Computed values

| compound | space group | system | functional | average volume per atom [Å3/atom] |
|---|---|---|---|---|
| C2 Si1 Zr1 | P3m1, No. 156 | (0001) plane strained biaxially by +1.6% | DFT (PBEsol) | 13.4 |